DFT results

Formula & Symmetry & System & Theory & Remark & Result \\
\hline
TiMnRuAl intermetallic & F-43m, no. 216 & Zn dopant on a Mn site, 1 in 8 & PBEsol & - & substitutional energy -0.19 eV \\
Hf2Zr2Pt3Au intermetallic & I4mm, no. 107 & - & PBEsol & - & aggregate compressional wave velocity V_P 3.969 km s⁻¹; transverse acoustic velocity v_T in polycrystalline form 2.041 km s⁻¹; Θ_D (elastic) 257.5 K \\
AgC2N2H4S & P-1 & Cd substituting for Ag, 1 in 6 & AM05 & - & computed largest spacing between adjacent energy levels near the Fermi level 1.477 eV; computed ε(lowest unoccupied) − ε(highest occupied) 0.193 eV \\
PtSeO3 & P21/m & - & LDA & doubtful: it includes the strain energy of another functional's geometry & formation enthalpy -0.77 eV/atom \\
Bi2Se3O10 & C2/c, no. 15 & Ge dopant on a Se site (4-fold site), 1 in 6 & PBEsol & - & total magnetic moment per cell 2 μB; maximum local spin moment 0.245 μB \\
vanadium tantalum carbide VTaC2 & P3, no. 143 & Mo dopant on a Ta site (site 3 of 3), 1 in 9 & r2SCAN & - & D(E) averaged from about 0.4 eV below to about 0.4 eV above E_F 0.454 states/eV per atom \\
ordered Mg0.5Cd0.5Te & R3m, no. 160 & Ga dopant on a Mg site (site 1 of 2), 1 in 8 & LDA & doubtful & total magnetic moment per cell 0.002 μB; maximum local spin moment 0.001 μB \\
FePt2 intermetallic & I4/mmm, no. 139 & (001) surface plane, 22.6 Å film & r2SCAN & - & D(E) averaged from about 0.2 eV below to about 0.2 eV above E_F 0.615 states/eV per atom; near-E_F spin polarization -43.71 %; maximum local spin moment 3.397 μB \\
barium gold tin arsenide Ba2Au3Sn4As & P-4m2, no. 115 & neutral Sn-site vacancy (site 2 of 3), 30-atom cell, from the pure elements & r2SCAN+SOC & doubtful: it includes the strain energy of another functional's geometry & energy of formation 1.03 eV \\
Ti3Pd5 intermetallic & P4/mmm, no. 123 & Pb dopant on a Ti site (next to 10 Pd and 4 Ti), 1 in 12 & MACE-MPA-0 (machine-learned potential) & - & substitutional energy 1.59 eV \\
La2Pt6Zn intermetallic & - & (0001) thin film, about 12 Å thick (on the ordered crystal's own axes) & PBEsol & - & D(E) averaged from about 0.2 eV below to about 0.2 eV above E_F 0.267 states/eV per atom \\
TaNb4Ga3 intermetallic & C2/c, no. 15 & - & r2SCAN+SOC & - & D(E) averaged from about 0.4 eV below to about 0.4 eV above E_F 0.605 states/eV per atom \\
ScAlGe & Cmcm & (010) surface, 19.6 Å film & HSE06 & - & D(E) averaged from about 0.2 eV below to about 0.2 eV above E_F 0.246 states/eV per atom \\
Cd6Zn4Se2Te5S3 & Pm, no. 6 & - & MACE-MPA-0 (machine-learned potential) & - & transverse acoustic velocity v_T in polycrystalline form 1.752 km s⁻¹; Θ_D (elastic) 189.7 K \\
RbAg2PS2Se2 & C2, no. 5 & Zn dopant on an Ag site, 1 in 8 & PBEsol & doubtful: the moment doesn't fit the electron count, so bands are partly filled on this k-mesh & total magnetic moment per cell 0.833 μB; maximum local spin moment 0.172 μB \\
V4ZnC2S(11-20) surface & P-6m2, no. 187 & 7.5 Å film & r2SCAN & - & surface formation energy 2.34 J m-2 \\
lanthanum iron platinum boride LaFePtB2 & F222, no. 22 & - & SevenNet-l3i5 (machine-learned potential) & - & shear modulus (VRH average) 50.18 GPa; isotropic Young's modulus in the Voigt–Reuss–Hill (VRH) scheme 131.3 GPa; Poisson's ratio from the Hill-averaged bulk and shear moduli 0.308; aggregate compressional wave velocity V_P 4.513 km s⁻¹; transverse acoustic velocity v_T in polycrystalline form 2.375 km s⁻¹; Θ_D (elastic) 318.1 K \\
orthorhombic TlO4Cl & Pnma & (001) surface, 11.2 Å film & optB86b-vdW & doubtful: it includes the strain energy of another functional's geometry & surface formation energy 0.20 J m-2 \\
T′-La2CuO4 & I4/mmm & Na substituting for La, 1 in 10 & PBEsol & - & D(E) averaged from about 0.4 eV below to about 0.4 eV above E_F 0.702 states/eV per atom \\
Ga2BAs2Sb & Imm2 & (100) surface, 7.8 Å film & PBEsol & - & surface formation energy 0.74 J m-2 \\
Ge3Si2C & P3m1, no. 156 & neutral C-site vacancy, 24-atom cell, from the pure elements & LDA & doubtful: it includes the strain energy of another functional's geometry & energy of formation -2.21 eV \\
HfTi5C3N3 & P4mm, no. 99 & neutral N-site vacancy (site 2 of 3), 48-atom cell & HSE06 & - & D(E) averaged from about 0.4 eV below to about 0.4 eV above E_F 0.245 states/eV per atom \\
Cr5Ir intermetallic & P4/mmm, no. 123 & neutral Cr-site vacancy (13-fold site), 24-atom cell & SCAN+rVV10 & doubtful & D(E) averaged from about 0.4 eV below to about 0.4 eV above E_F 0.547 states/eV per atom; near-E_F spin polarization 47.03 %; total magnetic moment per cell 5.687 μB; maximum local spin moment 2.240 μB \\
CaMgAg3AuIn2 & Cm, no. 8 & - & mBEEF & - & D(E) averaged from about 0.4 eV below to about 0.4 eV above E_F 0.305 states/eV per atom \\